{"formula": "an O vacancy near the interface of amorphous La2O3 on amorphous SiO2", "case": "6.1 Å into the amorphous La2O3 from interface 1", "xc": "DFT (r2SCAN)", "remark": "one site in one model; the glass itself may hold the carrier; includes a wider rearrangement of the stack; the same calculation in HSE06 missed its lab check", "(+1/-1) charge transition level above the VBM of amorphous La₂O₃ [eV]": 3.20}
{"formula": "near-interface oxygen vacancy in a-La₂O₃/a-HfO₂", "case": "distance to interface 1 = 2.3 Å, in a-La₂O₃, La coordination number 4", "xc": "hybrid DFT (HSE06)", "remark": "one site in one model; a metastable level; the glass itself may hold the carrier; includes a wider rearrangement of the stack; this method missed its lab check", "(+1/0) charge transition level above the VBM of amorphous La₂O₃ [eV]": 3.74, "(+1/0) charge transition level below the CBM of amorphous La₂O₃ [eV]": 0.98, "(+1/0) charge transition level above the VBM of amorphous HfO₂ [eV]": 4.43, "(+1/0) charge transition level below the CBM of amorphous HfO₂ [eV]": 1.12}